Within HSE06, a substitutional Zr impurity at the Si site complexed with a vacancy on the Si sublattice (ZrSi–VSi) in quartz (silica) (P3_221) (charge -1, spin 1/2, about C1 symmetry, nucleus: O with 1 Si at 1.59 Å and 1 Zr at 2.10 Å, part of the defect, 2.66 Å from the atom with the most spin) is found to have a p contribution to the site's PAW-sphere spin magnetisation of 0.022 electrons.